Computed values

HSE06 on r²SCAN geometries predicts that an O atom (bonded to 3 In; 3.27 Å from the defect) at interstitial H (charge -1; as H on metal; nearest metals Ga at 1.6 Å, In at 2.1 Å, In at 2.6 Å, In at 3.2 Å and In at 3.5 Å) in amorphous In-Ga-O with In:Ga = 2:1 (remark: such values missed their lab check; a learned potential made the glass; usually not the lowest form at this charge) has a C_Q (e²qQ/h) of ¹⁷O of 4.91 MHz.